First-principles data

We ran r2SCAN on r2SCAN+rVV10 geometries on a surface In atom (bonded to 3 As, and to C of the adsorbate; 0.1 Å below the adsorbate-free surface's top heavy atom) beside the adsorbed product of the step InMe3 → InMe2* + Me* on bare InAs(110) (coverage 0.64 per nm²) (remark: the product may have lower forms) and found that its ground-state Bader charge of In is 0.93 e and its Bader atomic charge q(In) in the core-hole final state, hole charge counted is 1.06 e.

When an In atom occupying an Nb site in amorphous Ni60Nb40 (unweighted average over sites) is calculated with r2SCAN meta-GGA (remark: a learned potential made the glass), the QB(In) is 0.11 e, the volume of the Bader basin of In is 17.3 Å³, the local moment on the In atom is 0 μ_B and the shortest interatomic distance from In is 2.64 Å.

When a surface In atom (bonded to 5 O, and to Cl of the adsorbate; 0.8 Å below the adsorbate-free surface's top heavy atom) beside reacted HfCl4 (split into Cl3Hf (on In and O) and Cl (on In)) on In2O3(111) (bixbyite, clean surface) (surface coverage 0.56 nm⁻²) is calculated with r2SCAN on r2SCAN+rVV10 geometries (remark: other products may be lower), the ground-state Bader charge of In is 1.90 e and the Bader atomic charge q(In) in the core-hole final state, hole charge counted is 2.31 e.

When an In atom (in a molecule with no bond to the surface; bonded to 3 C) of intact adsorbed InMe3 on H-covered Ru(0001) (θ = 1 ML, fcc sites) (surface coverage 0.99 nm⁻²) is calculated with r2SCAN on r2SCAN+rVV10 geometries (remark: a charge-transfer final state, so the main line may lie higher), the Bader atomic charge q(In) in the core-hole final state, hole charge counted is 1.43 e and the change in adsorbate Bader electron population from the ground state to the core-hole state (overestimates electron transfer) is 0.44.

We ran r2SCAN meta-GGA on a N–vacancy defect pair (N_P–V_P) in InP (net charge +3 e) and found that its q_Bader(In) for one atom 5.0 Å from the defect center is 0.76 e, its mean Bader charge on 4 P atoms at 5.4 Å from the defect centre is -0.82 e and its q_Bader(P) for one atom 6.2 Å from the defect center is -0.81 e.